Computed values

Al7Ag2LaCa2 (No. 166)
functional: HSE06
remark: doubtful: it includes the strain energy of another functional's geometry
excess enthalpy over a mechanical mixture of R-3m Ca3Ag2Al7 and R-3m La3Ag2Al7: -1.557 meV/atom